Calculations on CaNi₄O₈ (R-3m, #166) with HISS yield a calculated band gap of 2.29 eV.
Calculations on MgRuO₄ (Pnc2, #30) with r²SCAN-L yield a density of states within about 0.4 eV of the Fermi level of 0.657 states/eV per atom.
Calculations on Mg₃ZnO₄ (P4/mmm, #123) (-3% uniaxial strain along [100]) with r2SCAN meta-GGA yield an energy relative to the unstrained cell of 8.653 meV/atom and a uniaxial stress, positive in tension of -9.929 GPa.
Calculations on PbGe₇ (P-4m2, #115) with optB86b-vdW yield a calculated band gap of 0.00 eV.
With DD-RSH-CAM, we obtain for zinc metasilicate ilmenite a calculated smallest direct gap of 8.010 eV.
With HSE06 hybrid DFT, we obtain for Ni₂Co₃Pd (P-6m2, #187) (-0.5% biaxial strain in the (11-20) plane) (remark: doubtful: the cell isn't fully relaxed) a magnetic moment of 1.44 μB per atom.
Calculations on CaNiZnAl2 (I4mm) with r2SCAN meta-GGA (remark: without LO-TO splitting) yield a highest zone-center phonon of 319 cm⁻¹.
Calculations on TiMoGe₄ (F222, #22) with TM yield a density of states within about 0.2 eV of the Fermi level of 0.508 states/eV per atom.
With HSE06+D3(BJ), we obtain for Ge₂TeS₂Se (Cm, #8) a hole mass (harmonic mean over directions) of 1.310 m_e and an energy of mixing from Ge2S3Se and Ge2Te3Se in the Cm structure of 22.37 meV/atom.
With r2SCAN meta-GGA, we obtain for AlBN₂ (Pmc2₁, #26) (-2.4% biaxial strain in the (100) plane) a volume of 7.8 Å³ per atom.
With HSE06 hybrid DFT, we obtain for GeNb₂SiSb₂ (P-4m2, #115) a calculated band gap of 0.00 eV.
Calculations on Ba2LaTaO6 (R-3) (+2.4% biaxial strain in the (10-10) plane, other dimensions held) with HSE06 hybrid DFT yield a lowest optical phonon at the zone centre (negative if imaginary) of 29.86 cm⁻¹.
With r²SCAN+D4, we obtain for LiSbO2 (C2/c) a static dielectric constant of 8.9.
With HSE06 hybrid DFT, we obtain for Mg₂Sn₃S₃Se₂ (R-3m, #166) (on the lattice of Mg2Pb3S3Se2) a mean distance to the nearest neighbour of 2.827 Å and a mean distance from the Sn site to its 6 nearest neighbours of 2.970 Å.
With MACE-MPA-0 (machine-learned potential), we obtain for Ta₂Mo₃IrAl₂ (P4mm, #99) an elastic constant C44 of 57.72 GPa, a Poisson's ratio (Hill average) of 0.363, a longitudinal speed of sound in a polycrystal of 4.824 km/s, a transverse speed of sound in a polycrystal of 2.235 km/s and an elastic Debye temperature of 299.7 K.
With r2SCAN meta-GGA, we obtain for CoPtNi4 (P2/m) a density of states within about 0.4 eV of the Fermi level of 0.995 states/eV per atom, a spin polarisation near the Fermi level of -72.33 %, a highest zone-centre vibration of the computed cell of 280.1 cm⁻¹ and a largest spin moment on one atom of 2.063 μB.
With r2SCAN meta-GGA, we obtain for MgLu₂SiO₆ (R-3, #148) (remark: doubtful: two programs disagree under PBEsol) a birefringence (extraordinary less ordinary index) of -0.035.
With DFT (PBEsol), we obtain for Sr2PbS3 (P-3m1) an elastic constant C13 of 40.75 GPa, an elastic constant C33 of 87.43 GPa, an elastic constant C44 of 45.14 GPa, a Poisson's ratio (Hill average) of 0.253, a longitudinal speed of sound in a polycrystal of 4.446 km/s and a transverse speed of sound in a polycrystal of 2.557 km/s.
Calculations on BeHgZn₃S₅ (R3m, #160) with PET-OMat-S+D3(BJ) (machine-learned potential) yield a shear modulus (Hill average) of 29.82 GPa, a Young's modulus (Hill average) of 78.84 GPa, an elastic constant C11 of 108.0 GPa, an elastic constant C12 of 52.43 GPa, an elastic constant C13 of 47.97 GPa and an elastic constant C33 of 158.8 GPa.
Calculations on Cd₂SeTe (P3m1, #156) with PET-MAD-S 1.6 (machine-learned potential) yield a volume of 32.0 Å³ per atom.
Calculations on MgIn₂GeN₄ (I-4, #82) with HLE17 yield an electron effective mass of 0.15 electron masses.
With DFT (PBEsol), we obtain for WRu₂Co (P4/mmm, #123) a resistivity times mean free path, ρλ (mean over directions) of 7.202 10⁻¹⁶ Ω m², a resistivity times mean free path, ρλ (in the basal plane) of 6.867 10⁻¹⁶ Ω m², a resistivity times mean free path, ρλ (along c) of 7.983 10⁻¹⁶ Ω m², a Poisson's ratio (Hill average) of 0.274, a longitudinal speed of sound in a polycrystal of 6.293 km/s and a transverse speed of sound in a polycrystal of 3.513 km/s.
Calculations on gamma-tungsten trioxide (-2% uniaxial strain along [100]) with HSE06 hybrid DFT (remark: doubtful: the cell isn't fully relaxed; without LO-TO splitting) yield a highest zone-center phonon of 1110 cm⁻¹.
With r2SCAN meta-GGA, we obtain for ZnZr₂N (R3m, #160) a resistivity times mean free path, ρλ (in the basal plane) of 14.50 10⁻¹⁶ Ω m² and a resistivity times mean free path, ρλ (along c) of 20.96 10⁻¹⁶ Ω m².
With PET-OMat-S (machine-learned potential), we obtain for Ti4RhCu (P4/mmm) a bulk modulus of 136 GPa.
Calculations on Na₂NiO₂ (P-3m1, #164) with r2SCAN meta-GGA yield a lowest optical phonon at the zone centre (negative if imaginary) of 41.55 cm⁻¹.
With r2SCAN meta-GGA, we obtain for V₄CuZn (P4/mmm, #123) a lowest optical phonon at the zone centre (negative if imaginary) of 83.06 cm⁻¹.
Calculations on Al₃B₂N₅ (R3m, #160) with r2SCAN meta-GGA (remark: without LO-TO splitting) yield a highest zone-center phonon of 1188 cm⁻¹.
Calculations on HfTaSi2C4 (P3m1) with MACE-MPA-0 (machine-learned potential) yield a lowest optical phonon at the zone centre (negative if imaginary) of 49.24 cm⁻¹.
With rVV10, we obtain for Sb4AsPS4 (Cm) a shear modulus (Hill average) of 19.60 GPa, a Young's modulus (Hill average) of 49.30 GPa, a highest zone-centre vibration of the computed cell of 330.3 cm⁻¹, an energy of mixing from Sb2AsS2 and Sb2PS2 in the C2/m structure of 4.097 meV/atom and a Poisson's ratio (Hill average) of 0.258.
Calculations on Zr₃Ti₃Ga₂P (P-62m, #189) with r2SCAN meta-GGA yield a formation energy of -0.83 eV per atom.
With r2SCAN meta-GGA, we obtain for BaMo₂O₄ (Cmcm, #63) a formation energy of -2.03 eV per atom.